First-principles data

r²SCAN+rVV10 on r²SCAN geometries run on an extra Co atom in amorphous ZrSiO4, charge +2, Fermi level at mid-gap, mean over cells' lowest sites (remark: not checked against measurements; a learned potential made the glass) finished: solution energy relative to bulk Co = 0.07 eV, E_sol (ref. free Co atom) = -4.83 eV